At the harmonic transition-state theory on rev-vdW-DF2 level, the reaction CO* → C* + O* on Ru/Si-terminated CsCl-type RuSi(110) precovered with 14.4 Si per nm² (0.97 nm² cell) (remark: this method missed its lab check on clean surfaces' barriers; the surface itself rearranges) shows a log₁₀(k_−1/s⁻¹), reverse step, per site with θ = 1 for each reacting adsorbate, T = 300 °C of -14.4 and a log10 of the reaction probability per gas-surface collision at 300 °C of -8.9.

At the harmonic transition-state theory on r²SCAN+rVV10//rev-vdW-DF2 level, the dissociation of adsorbed CCHC to adsorbed CHC and C on the Rh(211) surface with atomic oxygen preadsorbed at a coverage of 19.7 nm⁻² (1.07 nm² cell) (remark: the same calculation in rev-vdW-DF2 missed its lab check on clean surfaces' barriers; the surface itself rearranges; the layer rearranges into a higher form than its reference, and a lower one may exist; an adsorbed state may be short-lived; the energy of spin polarization is rev-vdW-DF2's; may include a further rebuilding of the surface; the slab's lower magnetic state isn't used) shows a log₁₀(k_−1/s⁻¹), reverse step, per site with θ = 1 for each reacting adsorbate, T = 300 °C of -2.1.

According to harmonic transition-state theory on r²SCAN+rVV10//rev-vdW-DF2, the reaction SiCl* → Cl* + Si* on Si-terminated tetragonal WSi2(112) precovered with 12.1 O per nm² (1.24 nm² cell) (remark: the same calculation in rev-vdW-DF2 missed its lab check on clean surfaces' barriers; the surface itself rearranges; the layer rearranges into a higher form than its reference, and a lower one may exist; the barrier may be far too high, as the path may not begin at the reactant's lowest pose; the saddle has no imaginary mode on a rigid slab; may include a further rebuilding of the surface; the products may have a lower form, or attract) has a log₁₀(k_−1/s⁻¹), reverse step, per site with θ = 1 for each reacting adsorbate, T = 300 °C of 2.1.

According to harmonic transition-state theory on RPBE//rev-vdW-DF2, the reaction MoH2(cyclo[CCHCHCHCH])(Cp)* → MoH2(Cp)* + cyclo[CCHCHCHCH]* on Mo/Si-terminated tetragonal MoSi2(110) has a log₁₀(k_−1/s⁻¹), reverse step, per site with θ = 1 for each reacting adsorbate, T = 300 °C of 5.2.